First-principles data

crystal	space group	case	method	remark	result
an N vacancy with added O near the interface of SiO2 on Si3N4	-	1.8 Å into the amorphous Si3N4 from interface 1	HISS	one site in one model; the defect moves or rebonds away from this site; not checked against measurements	passivation reaction energy (negative if exothermic) exchanging atoms with O2 molecules (Fermi level at mid-gap of amorphous Si3N4) -5.35 eV; passivation reaction energy (negative if exothermic) from H2O, releasing H2 (Fermi level at mid-gap of amorphous Si3N4) -2.59 eV
the reaction Mo(NH3)I2* → Mo(NH2)(HI)I* on Mo/N-terminated β-Mo2N(001)	-	-	RPBE//rev-vdW-DF2	the barrier may be far too high, as the path may not begin at the reactant's lowest pose; only an estimate, as no saddle converged	activation barrier from the adsorbed reactant 2.52 eV
Hf at one Si site 4.5 Å deep in the Si-terminated hexagonal MoSi2(10-11) slab	-	-	RPBE on rescaled rev-vdW-DF2 geometries	the same calculation in rev-vdW-DF2 missed its lab check on pure metals	substitution energy (Hf taken from solid Hf, Si returned to solid Si) 1.46 eV
clean (0001) surface of ruthenium	-	one impact of a neutral 25 eV Cl atom, normally incident on a substrate at 0 K, aimed 0.1 Å off the outermost ruthenium atom, along a line 0.10 Å from top-layer ruthenium and 1.48 Å from ruthenium 2.0 Å beneath the top, depths from the outermost substrate atom, negative on the vacuum side	r2SCAN molecular dynamics	one trajectory, not a mean	gain in potential energy (at 704 fs) 4.06 eV
2H-WS2	P63/mmc	N on S's site next to N on S's site, 2H polytype, at the measured lattice, charge 0, Cs symmetry, local vibrational mode: the 4th highest of 8, shared by the defect's N and N	r2SCAN	-	isotope shift of the harmonic wavenumber (¹⁵N in place of ¹⁴N at both of the defect's N) -18.9 cm-1
GaN(0001) with an Cl to top-Ga ratio of 3:4	-	one impact of a neutral 5 eV H atom, normal impact, aimed 0.1 Å from the top Ga atom, perpendicular distances of the path 1.78 Å to Cl 1.8 Å above the top and 1.85 Å to Cl 1.8 Å above the top, slab temperature 0 K, depth zero at the host's highest atom, positive into the slab, negative above	r2SCAN molecular dynamics	one trajectory, not a mean	depth of the projectile (at 11.8 fs) -1.05 Å; depth of the projectile (at 14.4 fs) -1.64 Å; depth of the projectile (at 18.7 fs) -2.79 Å; depth of the projectile (at 20.9 fs) -3.36 Å; depth of the projectile (at 23 fs) -3.94 Å; depth of the projectile (at 27.2 fs) -5.10 Å
reaction Ni(iPr-amd)2(g) + AlH3(N(CH3)3)(g) → NiAl(s) + 2 CH3CH(CH3)NC(CH3)NC(CH3)CH3(g) + N(CH3)3(g) + 5/2 H2(g)	-	iPr-amd: N,N'-diisopropylacetamidinate	RPBE//rev-vdW-DF2	this method missed its lab check, putting depositions too far uphill	electronic reaction energy -1.39 eV; reaction free energy with each gas at 1 bar (200 °C) -4.31 eV; reaction free energy with each gas at 1 bar (300 °C) -4.83 eV; reaction free energy with each gas at 1 bar (400 °C) -5.36 eV
dissociation of adsorbed CH3CH2I into adsorbed C2H5 and I on Rh(111) at an EtCp precoverage of 1.9 nm⁻²	-	periodic surface cell of 1.57 square nanometres	harmonic transition-state theory on RPBE//rev-vdW-DF2	-	log10 of the forward rate constant in s⁻¹ (200 °C) 9.7; log10 of the forward rate constant in s⁻¹ (300 °C) 10.4; log10 of the forward rate constant in s⁻¹ (400 °C) 10.8; log10 of the backward rate constant in s⁻¹ (300 °C, per site at unit coverages) -0.1
amorphous Ga-Zn oxide (Ga:Zn = 2:1)	-	O atom (bonded to 3 Ga at 1.86 to 1.89 Å), defect-free, quenched sample 7	HSE06 on r2SCAN geometries	such values missed their lab check; a learned potential made the glass	quadrupole coupling C_Q of ¹⁷O 6.14 MHz
theta-Al2O3	-	N_O-Si_Al, lowest-energy configuration for each charge state	HSE06	the pair may not be bound; not checked against measurements	transition level above valence band (+2/+1) 0.50 eV; pressure coefficient of the transition level's height above the valence band (+2/+1) -14 meV/GPa; pressure coefficient of the transition level's depth below the conduction band (+2/+1) 59 meV/GPa
bare silicon (001) surface with a 2×1 reconstruction	-	band of the scissor of GeH2 bonded to Ge (mixed with the scissor of GeH2 bonded to two Ge; one mode per cell) at the reacting site after the step Ge2H6(g) → Ge2H5* + H* (at the two atoms of one dimer (bare Si and bare Ge)), slab model with a cell area of 2.4 nm²	rev-vdW-DF2	the product may have lower forms	harmonic wavenumber 804 cm-1
O dangling bond (backed by three Hf) near the interface of amorphous HfO2 on monolayer MoS2	-	1.5 angstroms inside the HfO2 (amorphous) from interface 2	HSE06+D3(BJ)	one site in one model; a metastable level; this method missed its lab check	mass-weighted displacement ΔQ between the charge states (0/-1) 4.1 amu^½ Å
amorphous multicomponent oxide with In, Ga and Zn cations in a mole ratio of 1:4:1	-	O atom (bonded to 2 Ga and 1 Zn; 2.53 Å from the defect) at an O vacancy holding two H (charge +2; as one H on metal and a hydroxyl; the missing O was bonded to 2 Ga and 1 Zn; nearest metals Ga at 1.8 Å, Ga at 1.9 Å, Zn at 2.6 Å, Ga at 2.9 Å and Ga at 3.7 Å)	r2SCAN	not checked against measurements; a learned potential made the glass; without the cell's charged background, about 0.2 eV higher per unit of positive charge; with the core hole its sign may differ	initial-state O 1s binding-energy shift (relative to its element's mean in the defect-free film) 0.03 eV; initial-state O 1s binding-energy shift (relative to the same atom without the defect) 0.46 eV
gas-phase reaction TiCl3F + HCl → TiCl4 + HF	-	-	ωB97X-D3(BJ)	-	activation entropy at 298 K and 1 bar (from separated reactants, singlet path) -141.6 J/(mol K); zero-point contribution to the activation enthalpy (from separated reactants, singlet path) 0.5 kJ/mol
zinc-blende ZnTe	-	point defect Pd_i	DD-RSH-CAM	a lower state may be missing; a further charge may be stable; this method missed its lab check	highest stable charge 1 e; lowest stable charge 0.00 e
wz-ZnO:Li,Al with 8.33% Li and 8.33% Al as percentages of all cation sites	-	zero stress, single Zn40Li4Al4O48 SQS, lowest-energy unconstrained switching path found, 48 f.u. reversed	r2SCAN	not checked against measurements	switching barrier 44.1 meV per formula unit